DFT results

Q: What does SCAN give for CaAgCdSi2 (I-4m2) (remark: doubtful: it includes the strain energy of another functional's geometry)?
A: The energy of formation is -0.3 eV/atom.

Q: What does PET-OMAD-S (machine-learned potential) give for ScHfN (P3m1) (remark: without LO-TO splitting)?
A: The top optical phonon is 530 cm-1.